Relaxed structures from a DFT study of the aqueous cleavage of the Si-O bond of SiF3-OSn(OH)3 (a cluster model of a silicate of Sn) by water; 3 further explicit waters

They can include metastable forms and fragments. Learned potentials proposed many of the starting structures.

The reactants' complex (3 F, 11 H, 8 O, 1 Si and 1 Sn atoms, singlet), relaxed in B3LYP-D4 in a continuum of water:
24
pbc="F F F"
O 2.6 0.949 0.701
Sn 0.617 0.939 0.346
O -1.322 0.455 -0.028
O 1.015 -1.047 -0.642
O 0.797 1.719 -1.567
Si -0.203 1.842 -2.767
F -0.786 0.454 -3.303
F -1.487 2.751 -2.491
F 0.491 2.507 -4.043
O -1.404 -2.145 -0.467
O -0.541 -2.605 2.078
O 0.121 2.658 1.289
O 0.492 -0.218 2.22
H 3.06 1.475 0.027
H -1.917 0.88 0.61
H 0.216 -1.642 -0.68
H -1.959 -2.493 -1.181
H -1.622 -1.179 -0.355
H 0.903 3.057 1.702
H 0.087 -1.15 2.177
H 1.729 -1.553 -0.219
H -1.256 -2.736 2.72
H -0.975 -2.614 1.193
H 1.344 -0.303 2.68

The products' complex (3 F, 11 H, 8 O, 1 Si and 1 Sn atoms, singlet), relaxed in B3LYP-D4 in a continuum of water:
24
pbc="F F F"
O 1.349 -0.157 -1.466
Sn 1.431 1.299 0.183
O 3.337 0.725 0.466
O 0.969 2.311 1.866
O -0.647 1.555 -0.503
Si -1.98 -1.973 -0.53
F -0.833 -1.554 -1.743
F -3.129 -2.4 0.637
F -2.66 -3.009 -1.59
O -0.699 -2.466 0.434
O 0.728 -0.419 1.359
O -2.441 -0.362 -0.497
O 1.99 2.768 -1.069
H 0.525 -0.703 -1.578
H 3.405 0.078 1.185
H 1.374 3.193 1.849
H -1.317 0.8 -0.486
H -1.079 2.313 -0.073
H 0.244 -1.196 0.947
H 0.226 -0.166 2.153
H 2.099 -0.777 -1.448
H -3.15 -0.155 0.132
H -0.967 -2.892 1.264
H 1.226 3.188 -1.493

An intermediate (3 F, 11 H, 8 O, 1 Si and 1 Sn atoms, singlet), relaxed in B3LYP-D4 in a continuum of water:
24
pbc="F F F"
O -0.132 0.067 2.282
Sn -0.323 -1.238 0.57
O -2.098 -1.999 1.112
O 0.796 -2.64 1.458
O -1.039 0.298 -0.483
Si -0.481 1.204 -1.724
F -1.525 1.735 -2.865
F -0.178 -0.169 -2.753
F -0.75 2.695 -0.882
O -0.457 2.574 1.805
O 1.729 -0.464 0.038
O 1.175 1.502 -1.764
O -0.227 -2.351 -1.345
H 0.682 -0.066 2.799
H -2.827 -1.484 0.73
H 0.226 -3.332 1.832
H 0.536 -2.948 -1.443
H -0.562 2.666 0.831
H 1.739 0.25 -0.653
H 2.362 -1.145 -0.248
H 0.32 3.11 2.031
H 1.435 2.342 -1.355
H -0.224 1.073 2.103
H -0.176 -1.681 -2.077

An intermediate (3 F, 11 H, 8 O, 1 Si and 1 Sn atoms, singlet), relaxed in B3LYP-D4 in a continuum of water:
24
pbc="F F F"
O -1.319 3.018 0.857
Sn -0.38 1.395 0.121
O -1.383 0.065 1.23
O -1.912 1.208 -1.529
O 0.552 -0.264 -0.96
Si 0.107 -1.962 -1.338
F 1.461 -2.059 -2.241
F -0.283 -3.547 -1.716
F -1.246 -1.431 -2.109
O 0.04 -2.246 0.3
O 1.903 -1.131 2.029
O 1.254 1.327 1.575
O 0.791 2.453 -1.124
H -1.937 2.773 1.564
H -0.989 -0.823 1.139
H -2.83 1.362 -1.245
H 1.254 -1.601 1.455
H -0.238 -3.14 0.553
H 1.552 0.376 1.802
H 1.187 0.117 -1.589
H -1.894 0.311 -1.923
H 2.047 1.816 1.296
H 1.698 -1.413 2.934
H 0.566 3.395 -1.08

An intermediate (3 F, 11 H, 8 O, 1 Si and 1 Sn atoms, singlet), relaxed in B3LYP-D4 in a continuum of water:
24
pbc="F F F"
O -0.322 3.045 0.578
Sn 0.398 1.163 0.511
O 2.3 1.665 0.961
O -1.666 0.686 -0.245
O 0.753 -0.744 -0.067
Si 0.237 -2.238 0.193
F 0.068 -2.636 -1.445
F 1.254 -3.478 0.434
F -1.324 -2.601 0.475
O 0.389 -1.937 2.097
O -0.93 -0.328 -2.647
O 0.809 1.502 -1.681
O -0.275 0.491 2.34
H 0.327 3.635 0.994
H 2.874 0.883 0.947
H -2.276 1.444 -0.251
H -0.06 -2.561 2.691
H 0.101 -0.977 2.351
H -0.598 -1.223 -2.427
H 0.263 0.89 -2.243
H -1.642 0.327 -1.171
H 0.603 2.406 -1.975
H -1.396 -0.402 -3.494
H 0.113 0.989 3.076
